Simulation summary

Q: What does DFT-PBEsol give for K3TaNb2O9 (space group Cmmm) (under uniaxial strain of -0.5% in the [010] direction)?
A: The cell parameter a is 5.651 Å, the b lattice parameter is 16.83 Å, the c lattice constant is 3.990 Å, the crystal density is 5.496 g/cm^3, the avg. NN distance r_NN is 2.153 Å and the shortest bond length from Nb to its first coordination sphere is 1.989 Å.

Q: What does DFT-PBEsol give for YSc4GaN6 (space group P4mm) (under 3 GPa)?
A: The cell parameter a is 3.175 Å, the c lattice constant is 13.59 Å, the crystal density is 5.122 g/cm^3, the avg. NN distance r_NN is 2.151 Å, the shortest bond length from Ga to its first coordination sphere is 2.026 Å and the distance from gallium to the furthest atom in its first coordination sphere is 2.247 Å.

Task: estimate the PBE+D3(BJ) result for La2Cl3I3 (space group Amm2) (under uniaxial strain of -0.75% in the [100] direction).
Answer: cell parameter a 9.379 Å, b lattice parameter 4.324 Å, c lattice constant 12.35 Å, crystal density 5.073 g/cm^3, avg. NN distance r_NN 3.028 Å and shortest bond length from I to its first coordination sphere 3.265 Å

Task: estimate the DFT-PBE result for GaAlNAs (space group Pmm2).
Answer: cell parameter a 3.536 Å, b lattice parameter 3.674 Å, c lattice constant 5.104 Å, crystal density 4.649 g/cm^3 and avg. NN distance r_NN 2.116 Å